DFT results

[r²SCAN] Ba3Hg10In in C2/m: lattice constant a = 16.10 Å, lattice constant b = 10.03 Å, lattice constant c = 5.270 Å
[r²SCAN] In2NP in P3m1: lattice constant a = 3.846 Å, lattice constant c = 25.41 Å
[r²SCAN] Cu2NiIn in P4/nmm: lattice constant a = 3.870 Å, lattice constant c = 7.139 Å, density = 9.335 g/cm³, mean distance to the nearest neighbour = 2.610 Å, mean distance from In to its 12 nearest neighbours = 2.668 Å
[r²SCAN] In2GaAlN4 in P-42m, Pb_Ga, 1 of 4 replaced: lattice constant a = 4.745 Å, lattice constant c = 4.801 Å, mean distance from the doped site to its 4 nearest neighbours = 2.261 Å, change in volume per atom = 3.390 %
[r²SCAN] RuCuAl2 in Fm-3m: lattice constant a = 5.936 Å, density = 6.943 g/cm³, mean distance to the nearest neighbour = 2.570 Å, shortest distance between two atoms = 2.570 Å
[r²SCAN] Cs2NaInH6 in Fm-3m: lattice constant a = 8.855 Å
[r²SCAN] ZrNbB2 in Amm2: lattice constant a = 3.184 Å, lattice constant b = 3.409 Å, lattice constant c = 9.183 Å
[r²SCAN] Nb3Cr5N4 in P4mm, Ti substituting for Cr (site 2 of 5), 1 in 20 (remark: doubtful): lattice constant a = 3.019 Å, lattice constant c = 14.67 Å, mean distance from the doped site to its nearest neighbour = 2.147 Å, change in volume per atom = 0.517 %
[r²SCAN] Ba5Ag2Sn in Fmmm, Pb_Ag, 1 of 8 replaced: lattice constant a = 12.75 Å, lattice constant b = 12.93 Å, lattice constant c = 16.14 Å, mean distance from the doped site to its nearest neighbour = 3.149 Å, change in volume per atom = 1.122 %
[HSE06] CaOCl, 2D sheet: lattice constant a = 4.360 Å, lattice constant b = 6.260 Å, height between the outermost atoms = 5.738 Å
[r²SCAN] BeZn4S5 in I-4m2, Cu_Zn (site 2 of 2), 1 of 20 replaced: lattice constant a = 3.714 Å, lattice constant c = 26.70 Å, mean distance from the doped site to its 4 nearest neighbours = 2.286 Å, change in volume per atom = -0.381 %
[r²SCAN] YFe6Si6 in P6/mmm: lattice constant a = 4.955 Å, lattice constant c = 7.916 Å
[r²SCAN] Nb4InC2P in P-6m2: lattice constant a = 3.249 Å, lattice constant c = 12.95 Å, density = 7.594 g/cm³, mean distance to the nearest neighbour = 2.350 Å, shortest distance between two atoms = 2.178 Å
[HSE06+D3] InAlS3 in C2/m: lattice constant a = 12.83 Å, lattice constant b = 3.677 Å, lattice constant c = 10.04 Å, density = 3.343 g/cm³, mean distance to the nearest neighbour = 2.308 Å, β of the conventional cell = 93.76 °
[r2SCAN+D3(BJ)] β-GaS, Hf_Ga, 1 of 16 replaced: lattice constant a = 3.601 Å, lattice constant c = 15.59 Å, mean distance from the doped site to its 4 nearest neighbours = 2.463 Å, change in volume per atom = 1.726 %
[r²SCAN] IrO2 in Pa-3, Ge substituting for O, 1 in 32: lattice constant a = 4.926 Å, mean distance from the doped site to its 3 nearest neighbours = 2.141 Å, change in volume per atom = 2.760 %
[r2SCAN+rVV10] SrTlSCl in R3m, N_S, 1 of 7 replaced: lattice constant a = 4.216 Å, lattice constant c = 23.06 Å, mean distance from the doped site to its 6 nearest neighbours = 2.716 Å, change in volume per atom = -2.295 %
[r2SCAN+D3(BJ)] BiSb5Se2Te7 in P3m1, As substituting for Se (3-fold site), 1 in 6: lattice constant a = 4.234 Å, lattice constant c = 30.26 Å, mean distance from the doped site to its 3 nearest neighbours = 2.763 Å, change in volume per atom = -1.593 %
[r²SCAN] rhombohedral perovskite KNbO3, Ag_Nb, 1 of 7 replaced: lattice constant a = 5.649 Å, lattice constant c = 6.921 Å, mean distance from the doped site to its 6 nearest neighbours = 2.025 Å, change in volume per atom = -2.013 %
[r²SCAN] MgAgCu2 in I-4m2: lattice constant a = 3.860 Å, lattice constant c = 7.768 Å, density = 7.438 g/cm³, mean distance to the nearest neighbour = 2.730 Å, shortest distance between two atoms = 2.730 Å
[r²SCAN] TiCoSi in P-62m, Mg_Co, 1 of 9 replaced: lattice constant a = 6.018 Å, lattice constant c = 3.705 Å, mean distance from the doped site to its 12 nearest neighbours = 2.714 Å, change in volume per atom = 2.736 %
[r²SCAN] Au5SiSb in P4/mmm, Pt_Au (12-fold site), 1 of 20 replaced: lattice constant a = 4.261 Å, lattice constant c = 7.206 Å, mean distance from the doped site to its 12 nearest neighbours = 2.989 Å, change in volume per atom = -0.552 %
[r²SCAN] A15 V3Au, Ge_V, 1 of 24 replaced: lattice constant a = 4.847 Å, mean distance from the doped site to its 14 nearest neighbours = 2.843 Å, change in volume per atom = 0.414 %
[r²SCAN] Ba2Pd5B4 in C2/m, S_B (9-fold site), 1 of 12 replaced: lattice constant a = 10.33 Å, lattice constant b = 5.605 Å, lattice constant c = 7.772 Å, mean distance from the doped site to its 2 nearest neighbours = 2.182 Å, change in volume per atom = 1.695 %